## Hf4Si3Ge (space group P2/m)
DFT (PBE) results
mean density of states in a window of roughly ±0.2 eV centred on EF: 0.450 states/eV per atom

## Li2IrMoO6 (space group R-3, no. 148)
DFT (LDA) results
mean density of states in a window of roughly ±0.2 eV centred on EF: 0.573 states/eV per atom
spin polarisation in the vicinity of the Fermi level: -35.38 %
maximum spin magnetic moment on a single atom: 0.403 μB

## NaZn2Ge2 (space group I4/mmm), +2% uniaxial strain along [001], other dimensions held
DFT (PBEsol) results
mean density of states in a window of roughly ±0.2 eV centred on EF: 0.192 states/eV per atom
strain energy: 2.933 meV atom⁻¹
uniaxial stress (tension positive): 2.453 GPa

## CsCl-type IrAl
revPBE results
remark: doubtful
mean density of states in a window of roughly ±0.2 eV centred on EF: 0.265 states/eV per atom

## TiTaCN (space group P3m1, no. 156)
TPSS results
mean density of states in a window of roughly ±0.2 eV centred on EF: 0.751 states/eV per atom
Fermi-surface average of vF: 2.600 10⁵ m/s

## β′-AgZn
DFT (LDA) results
mean density of states in a window of roughly ±0.2 eV centred on EF: 0.229 states/eV per atom
Fermi-surface average of vF: 14.54 10⁵ m/s

## Pd2GeSi (space group Pmn21), +1.5% biaxial strain in the (001) plane, other dimensions held
DFT (PBE) results
mean density of states in a window of roughly ±0.2 eV centred on EF: 0.263 states/eV per atom
strain energy: 6.110 meV atom⁻¹
average of the two in-plane principal stresses (tension taken as positive): 3.925 GPa

## Ti2CrN3 (space group P-3m1, no. 164), uniaxial strain ε = +4.5% along [0001]
DFT (PBE) results
mean density of states in a window of roughly ±0.2 eV centred on EF: 0.476 states/eV per atom
spin polarisation in the vicinity of the Fermi level: 10.12 %
maximum spin magnetic moment on a single atom: 2.425 μB
strain energy: 19.50 meV atom⁻¹
uniaxial stress (tension positive): 15.56 GPa

## HfSc3 (space group P-6m2)
DFT (r2SCAN) results
mean density of states in a window of roughly ±0.2 eV centred on EF: 1.732 states/eV per atom
Fermi-surface average of vF: 2.077 10⁵ m/s

## Ir2RhCoAl4 (space group P4/mmm, no. 123)
DFT (LDA) results
mean density of states in a window of roughly ±0.2 eV centred on EF: 0.321 states/eV per atom
spin polarisation in the vicinity of the Fermi level: 9.76 %
maximum spin magnetic moment on a single atom: 0.287 μB

## In (space group Fm-3m)
vdW-DF-cx results
mean density of states in a window of roughly ±0.2 eV centred on EF: 0.470 states/eV per atom
second-order elastic constant C11: 42.39 GPa
second-order elastic constant C12: 42.36 GPa
second-order elastic constant C44: 11.12 GPa

## B1 zirconium(III) nitride, +0.8% (001) biaxial strain
WC results
mean density of states in a window of roughly ±0.2 eV centred on EF: 0.332 states/eV per atom
Fermi-surface average of vF: 10.21 10⁵ m/s
strain energy: 3.188 meV atom⁻¹
average of the two in-plane principal stresses (tension taken as positive): 5.172 GPa

## NbCrCN (space group P3m1), +3% biaxial strain in the (11-20) plane
WC results
mean density of states in a window of roughly ±0.2 eV centred on EF: 0.185 states/eV per atom

## InBiS2 (space group P-6m2)
DFT (PBE) results
mean density of states in a window of roughly ±0.2 eV centred on EF: 0.219 states/eV per atom
Fermi-surface average of vF: 3.906 10⁵ m/s

## CoNiSi4 (space group P4/mmm, no. 123)
DFT (PBE) results
mean density of states in a window of roughly ±0.2 eV centred on EF: 0.185 states/eV per atom

## Ta3VC4 (space group Pm-3m, no. 221), at the lattice parameters of Hf3VC4
rev-vdW-DF2 results
mean density of states in a window of roughly ±0.2 eV centred on EF: 0.497 states/eV per atom
spin polarisation in the vicinity of the Fermi level: 12.24 %

## K2OsBr6 (dipotassium hexabromoosmate) (space group Fm-3m, no. 225), uniaxial strain ε = +2% along [001]
DFT (PBEsol) results
mean density of states in a window of roughly ±0.2 eV centred on EF: 0.529 states/eV per atom
spin polarisation in the vicinity of the Fermi level: -95.33 %
maximum spin magnetic moment on a single atom: 1.395 μB
strain energy: 0.480 meV atom⁻¹
uniaxial stress (tension positive): 0.275 GPa

## LiNbO3-type iron titanium trioxide, at the lattice parameters of MnTiO3
DFT (PBEsol) results
mean density of states in a window of roughly ±0.2 eV centred on EF: 0.715 states/eV per atom

## HfZrSiGe (space group Pm, no. 6)
LAK results
mean density of states in a window of roughly ±0.2 eV centred on EF: 0.286 states/eV per atom

## Si2GeSn (space group R3m, no. 160), uniaxial strain ε = -1% along [11-20]
DFT (PBEsol) results
mean density of states in a window of roughly ±0.2 eV centred on EF: 0.069 states/eV per atom
strain energy: 0.804 meV atom⁻¹
uniaxial stress (tension positive): -0.991 GPa

## Ag (metallic silver)
DFT (r2SCAN) results
mean density of states in a window of roughly ±0.2 eV centred on EF: 0.257 states/eV per atom
Fermi-surface average of vF: 14.71 10⁵ m/s

## In2TeP (space group Imma), at 8 GPa
DFT (LDA) results
mean density of states in a window of roughly ±0.2 eV centred on EF: 0.178 states/eV per atom

## Sn3ZnO4 (space group Pm-3m, no. 221)
DFT (PBE) results
mean density of states in a window of roughly ±0.2 eV centred on EF: 0.237 states/eV per atom

## SbVS4 (space group P-6m2, no. 187), at the lattice parameters of SbNbS4
rev-vdW-DF2 results
mean density of states in a window of roughly ±0.2 eV centred on EF: 0.576 states/eV per atom
spin polarisation in the vicinity of the Fermi level: -24.05 %
maximum spin magnetic moment on a single atom: 0.803 μB